## AgCdGaSe3 (#8), (010) surface
r²SCAN results
surface energy: 0.29 J/m2

## Zr5TaSi4 (P4/m), (110) surface
r2SCAN+rVV10 results
surface energy: 2.54 J/m2